DFT results

compound; space group; case; method; remark; result
tetragonal tellurium; P4/mmm, no. 123; -; DFT (LDA); -; density of states within about 0.4 eV of the Fermi level 0.572 states/eV per atom
Si2CGe; P3m1; neutral Ge vacancy, 36-atom cell; DFT-PBE; -; density of states within about 0.4 eV of the Fermi level 0.176 states/eV per atom
trigonal Zr10AlGaSn6; P-31m, no. 162; Hf on the Zr site (site 2 of 3), 5% Hf-doped; r²SCAN+rVV10; -; density of states within about 0.4 eV of the Fermi level 0.585 states/eV per atom
rhombohedral Zr4C3N; R-3m, no. 166; neutral antisite N on the C sublattice (site 1 of 2), 32-atom supercell; DFT (LDA); -; density of states within about 0.4 eV of the Fermi level 0.207 states/eV per atom
orthorhombic titanium monosilicide; Cmmm, no. 65; -; DFT-PBE; -; density of states within about 0.4 eV of the Fermi level 0.600 states/eV per atom
WC-type tantalum monocarbide; -; neutral C vacancy, 36-atom supercell; r²SCAN+SOC; -; density of states within about 0.4 eV of the Fermi level 0.623 states/eV per atom
monoclinic In2AuSb3; Cm, no. 8; Si on the In site, site fraction 1/10; DFT (r2SCAN); -; density of states within about 0.4 eV of the Fermi level 0.439 states/eV per atom
post-perovskite CaRhO3; -; N on the O site (4-fold site), 16.7% N-doped; DFT-PBEsol; -; "density of states within about 0.4 eV of the Fermi level 0.352 states/eV per atom; net spin moment of the cell 0.000 μB; largest spin moment on one atom 0.000 μB"
hcp palladium; -; neutral H interstitial, 36-atom supercell; DFT-PBEsol; doubtful; density of states within about 0.4 eV of the Fermi level 1.618 states/eV per atom
AlB2-type YB2; P6/mmm; C substituting for B, 1 in 16; PW91; -; density of states within about 0.4 eV of the Fermi level 0.311 states/eV per atom
tetragonal dicopper antimonide; P4/nmm, no. 129; neutral antisite Cu on the Sb sublattice, 24-atom supercell; PBE+D3(BJ); -; density of states within about 0.4 eV of the Fermi level 0.335 states/eV per atom
TaW3S6Te2; P3m1; I substituting for Te (9-fold site), 1 in 6; DFT (r2SCAN); doubtful; density of states within about 0.4 eV of the Fermi level 0.170 states/eV per atom
MoAlB MAB phase; -; -; DFT (r2SCAN); -; density of states within about 0.4 eV of the Fermi level 0.207 states/eV per atom
hexagonal HfMoN2; P-6m2, no. 187; neutral Mo vacancy, 32-atom supercell; RPBE; -; density of states within about 0.4 eV of the Fermi level 0.466 states/eV per atom
Hf2AlRu3; P-3m1; -; DFT-PBE; -; density of states within about 0.4 eV of the Fermi level 0.401 states/eV per atom
tetragonal LiVO2; P4/mmm, no. 123; Mg on the Li site, site fraction 1/8; DFT-PBEsol; -; "density of states within about 0.4 eV of the Fermi level 0.521 states/eV per atom; net spin moment of the cell 0.000 μB; largest spin moment on one atom 1.132 μB"
hexagonal molybdenum mononitride; P63/mmc, no. 194; neutral Mo vacancy (site 2 of 2), 32-atom supercell; DFT-PBEsol; -; density of states within about 0.4 eV of the Fermi level 0.399 states/eV per atom
A15 Nb3Ga; -; neutral Ga vacancy, 32-atom supercell; DFT-PBE; -; density of states within about 0.4 eV of the Fermi level 1.174 states/eV per atom
Cu3Au-type ScPt3; -; Zr on the Sc site, site fraction 1/8; DFT-PBE; doubtful; density of states within about 0.4 eV of the Fermi level 0.582 states/eV per atom
monoclinic HfZrTi3MoN6; Cm, no. 8; -; DFT-PBEsol; -; "density of states within about 0.4 eV of the Fermi level 0.411 states/eV per atom; energy of mixing from Hf2Ti3MoN6 and Zr2Ti3MoN6 in the Cm structure -0.573 meV/atom"
trigonal TaSiC2; P3m1, no. 156; Ga on the Si site (site 1 of 2), site fraction 1/8; r²SCAN+D3(BJ)-ATM; -; density of states within about 0.4 eV of the Fermi level 0.178 states/eV per atom
orthorhombic Ti2Mo5; Fmmm, no. 69; Ta on the Mo site (next to 6 Mo and 2 Ti), 20% Ta-doped; DFT-PBE; -; density of states within about 0.4 eV of the Fermi level 0.947 states/eV per atom
rhombohedral InGaAsSb; R3m, no. 160; -; DFT-PBE; -; density of states within about 0.4 eV of the Fermi level 0.124 states/eV per atom
PtSTe; P-3m1; neutral S-on-Te antisite, 24-atom cell; PBE+D3(BJ); -; density of states within about 0.4 eV of the Fermi level 0.382 states/eV per atom